{"formula": "BeTe", "sg": "F-43m", "case": "cleavage fracture on (100) planes, cleaved with a step, in-plane cell dimensions 5.66 × 5.66 Å", "xc": "r2SCAN", "remark": "not checked against measurements; the clean faces are a reconstruction, which may need heat to form; may depend on the slab's thickness", "relaxed work of separation W_sep for the lowest-energy structure found with r2SCAN (both surfaces combined) [J/m2]": 1.509}
{"formula": "HfN", "sg": "Fm-3m", "case": "cleavage on the (111) plane, with a stepped cut in a cell of 3.20 × 5.54 Å", "xc": "r2SCAN", "remark": "not checked against measurements; r2SCAN probably overstates the clean faces' magnetism", "relaxed work of separation W_sep for the lowest-energy structure found with r2SCAN (both surfaces combined) [J/m2]": 5.06}
{"formula": "Rh", "sg": "Fm-3m", "case": "brittle cleavage on a (111) plane containing an interstitial hydrogen layer, H areal density 5.33 nm⁻², i.e. 1 per 3 in-plane primitive cells, uncharged cell, interlayer spacing 2.19 Å at the cut", "xc": "PBEsol on rescaled r2SCAN geometries", "remark": "not checked against measurements; may be of another magnetic state", "ideal work of separation to form two relaxed surfaces [J/m2]": 4.23}
{"formula": "Ru", "sg": "P6_3/mmc", "case": "(0001) cleavage through a layer of substitutional Ta on Ru sites, Ta areal density 3.95 nm⁻², i.e. 1 per 4 in-plane primitive cells, uncharged cell, interlayer spacing 2.13 Å at the cut", "xc": "PBEsol on rescaled r2SCAN geometries", "remark": "not checked against measurements", "ideal work of separation to form two relaxed surfaces [J/m2]": 6.03}